Simulation summary

According to HSE06 ΔSCF on r2SCAN geometries, the nearest metal to an H on metal at an O vacancy holding one H (charge -1; with two electrons trapped on metals) in indium zinc oxide (amorphous, 2 In per 1 Zn) (remark: not checked against measurements; a learned potential made the glass; without the cell's charged background, about 0.2 eV higher per unit of positive charge; most sites may ionize in a larger cell; some sites aren't minima in HSE06; some sites include a lasting rearrangement of the glass; most sites are probably less stable than at charge +1) has a mean In 3d core-level binding-energy shift over 12 In sites (relative to the In mean in the defect-free film) of 0.01 eV, an In 3d binding energy minus its mean value in the defect-free film (minimum over 12 In sites) of -0.27 eV, an In 3d core-level shift (CLS) from the mean In 3d BE of the defect-free film, maximum across the 12 sites that are In of 0.38 eV, a mean core-level binding-energy shift ΔEB of In 3d (7 sites bonded to 4 O and 1 H, zero at the In average of the defect-free film) of 0.06 eV, a mean core-level binding-energy shift ΔEB of In 3d (4 sites bonded to 5 O and 1 H, zero at the In average of the defect-free film) of -0.03 eV and a mean Zn 2p core-level binding-energy shift over 8 Zn sites (relative to the Zn mean in the defect-free film) of 0.22 eV.
At the PBEsol on HSE06 geometries level, a complex of an Al-for-In substitution and a Ga-for-In substitution (Al_In–Ga_In) in cubic diindium trioxide (charge +1, spin 1/2, on the In site with 6 O at a mean 2.18 Å and the In site with 6 O at a mean 2.19 Å, about C1 symmetry, nucleus: In with 6 O at 2.12 to 2.22 Å, 2.22 Å from the atom with the most spin) shows a NQCC of ¹¹⁵In of -101 MHz and a Voronoi atomic spin population ρ of -0.006 electrons.
According to HSE06 hybrid DFT, a complex of a Cl-for-O substitution and a Hf-for-Al substitution (Cl_O–Hf_Al) in alpha-aluminum(III) oxide [R-3c] (charge +1, spin 1/2, about C1 symmetry, nucleus: Hf with 5 O at 2.00 to 2.22 Å and 1 Cl at 2.37 Å, part of the defect and with the most spin) has a Voronoi atomic spin population ρ of 0.630 electrons, a Ns↑ − Ns↓ in the atom's PAW sphere of 0.004 electrons, an integrated p spin density inside the atomic PAW sphere of 0.005 electrons and a d-orbital spin population in the atom's PAW sphere of 0.600 electrons.
According to r2SCAN meta-GGA, Ru substituting for Si at the coincidence interface of tetragonal MoSi2(110) with Ti-terminated TiN(111) (one solute atom per 0.71 nm², matched at 4:9 surface cells, rotated by 0.1°, TiN strained by 0.9% and 0.6%) (remark: this method missed its lab check; an idealized interface, with no sites tried inside the TiN; may not be fully relaxed; the conductor would break within itself first) has a solute-induced change in the work of separation per solute atom in the Rice-Wang model, solute on the MoSi2 side after fracture (negative = embrittling) of -0.72 eV and a change in work of separation per unit area, solute on the MoSi2 fracture surface of -0.16 J/m^2.
According to HSE06 hybrid DFT, an O vacancy near the interface of amorphous ZrO2 on amorphous Al2O3 (0.6 Å into the amorphous ZrO2 from interface 1, total charge +2, reaction: H in the O vacancy + H on a nearby anion → the vacancy + H2) (remark: one path at one site in one model; the reactants have a lower arrangement; not checked against measurements) has a forward activation energy of 0.09 eV.
At the r2SCAN+rVV10 with PBEsol's Born charges and ε∞ level, Pb-alloyed RP Sr5Ti4O13 (2 Sr → Pb per 2 f.u.) (lowest arrangement found, stress-free, space group P-1, the ideal Ruddlesden-Popper cell's axes a ≤ b, single domain at 0 K and fixed strain) (remark: this method missed its lab check; functionals disagree over twofold along one direction) shows a minimum principal static relative permittivity of 106, a middle eigenvalue of the static dielectric tensor of 153 and an ε_static (largest eigenvalue) of 377.
At the PBEsol (partly with r2SCAN force constants) + T-matrix and Boltzmann transport level, a Ni-for-Ga substitution (Ni_Ga) in alpha-gallium sesquioxide [R-3c] (charge -1, 2 unpaired electrons, no free-carrier scattering, 1e20 defects/cm³) (remark: the same calculation in r2SCAN missed its lab check on dopants that give free carriers; leaves out scattering by the defect's spin or reorientation) shows a mean phonon-defect scattering rate at 1.5 THz (mass perturbation only) of 0.0071 ns⁻¹, a mean phonon-defect scattering rate at 2 THz (mass perturbation only) of 0.025 ns⁻¹, a mean phonon-defect scattering rate at 3 THz (mass perturbation only) of 0.18 ns⁻¹, a mean phonon-defect scattering rate at 4 THz (mass perturbation only) of 1.3 ns⁻¹, a mean phonon-defect scattering rate at 6 THz (mass perturbation only) of 2.8 ns⁻¹ and a mean phonon-defect scattering rate at 8 THz (mass perturbation only) of 3.8 ns⁻¹.
At the HSE06-D3(BJ)//r2SCAN+rVV10 level, the reaction SnH2* → Sn* + H2(g) (elimination from an adsorbed fragment; the group's H leaves with one of its own H atoms) bridging neighbouring atoms of two dimers in one row (Ge and Ge) on otherwise H-saturated Ge(001)(2×1) (2.56 nm² cell) (remark: not checked against measurements; includes a rearrangement after desorption) shows an energy needed to release the adsorbed product into the gas phase of -0.30 eV.
According to RPBE//r2SCAN+rVV10, the reaction 1/2 I2(g) → I(surface) on initially clean Si(111)-(2×2) adatom–rest-atom surface after adsorption of 11.7 I atoms per nm² (1.53 nm² cell) (remark: r2SCAN+rVV10 missed its lab check on metals; a rebuilt layer, which a real surface needn't reach) has a coverage-averaged reaction energy, 0 → this coverage of -0.70 eV and a mean ΔE_rxn from 10.4 nm⁻² up to this coverage of -0.04 eV.
At the PBEsol ΔSCF on r2SCAN geometries level, a Hf atom (bonded to 6 O at 1.98 to 2.69 Å and 1 F at 2.13 Å; bonded to the added F; 3.0 Å into the monoclinic HfO2(010) from the electrode's outer plane) at interstitial F (1.9 Å into the monoclinic HfO2(010) from the electrode's outer plane) in a stack of m-HfO2(010) between Pt(111) electrodes (remark: atoms' shifts narrowly missed their lab check; one small model of the interface; the frozen core made Hf's shifts 21% too large in test molecules) shows a Hf 4f binding energy shift with respect to the same atom without the defect of 0.10 eV, a Hf 4f binding-energy shift excluding final-state screening, vs. the same atom with no defect of -0.08 eV and a final-state component of the Hf 4f CLS vs. the same atom in the defect-free cell of 0.18 eV.
At the r2SCAN + defect scattering theory level, off-center N on Si's site in Ru2Si [Pnma] (remark: not checked against measurements) shows an average residual resistivity per at.% over crystal directions, dilute limit of 28.3 μΩ cm per at.%, a Δρ0,a/c in the dilute limit of 36.1 μΩ cm per at.%, a Δρ0,b/c in the dilute limit of 16.1 μΩ cm per at.% and a c-axis residual resistivity per atomic percent in the dilute limit of 32.9 μΩ cm per at.%.
At the r2SCAN meta-GGA level, a Ga atom (with a share of the trapped electrons; neighbours O at 1.93, 1.94 and 2.00 Å; nearest metal Ga at 2.41 Å; 2.58 Å from the defect) at interstitial H (charge -1; as a hydroxyl; nearest metals Ga at 2.3 Å, Ga at 2.5 Å, Ga at 2.6 Å, Ga at 2.7 Å and Ga at 2.9 Å) in amorphous In-Ga oxide (In:Ga = 1:5) (remark: such values missed their lab check; a learned potential made the glass; metals trap two of the electrons, and in HSE06 such forms are almost never as stable as charge +1; includes a lasting rearrangement of the glass) shows a gallium-71 quadrupolar coupling C_Q of -27.5 MHz and an asymmetry parameter of the nuclear quadrupole interaction of 0.28.